Simulation summary

compound & space group & case & method & result \\
\hline
Cu3MoTe4 & P-43m, no. 215 & - & SG4 & average DOS within approximately ±0.4 eV of the Fermi level 0.636 states/eV per atom \\
Cu2La2O5 & Pbam, no. 55 & - & DFT-LDA & average DOS within approximately ±0.4 eV of the Fermi level 0.248 states/eV per atom \\
Fe8Nb3Zr & R3m, no. 160 & Hf on the Zr site, 1 in every 4 substituted & GAM & average DOS within approximately ±0.4 eV of the Fermi level 0.983 states/eV per atom; spin polarisation of the electronic states near the Fermi level 23.87 %; total spin magnetic moment of the cell 69.91 μB; maximum site-projected spin moment 2.506 μB \\
Mn4UP2 & P42/mnm, no. 136 & - & HSE06 hybrid DFT & average DOS within approximately ±0.4 eV of the Fermi level 0.504 states/eV per atom \\